First-principles data

r²SCAN+rVV10 gives Sr2SiSe4 in P2_1/c, #14 a magnetic moment of 0.0 μB per atom. r²SCANh gives Ti3O(CO3)5 in P1, #1 a crystallographic density Dx of 2.78 g/cm3. r²SCAN predicts that ZrVFe(2 1 3) in Amm2, #38 has a surface formation energy of 2.2 J/m2. the study of adsorption in HSE06+D4 (starting from r²SCAN's structures) predicts that TiWB(1 1 1) in Cmcm, #63 has a HSE06-D4 adsorption energy of CO of -3.039 eV.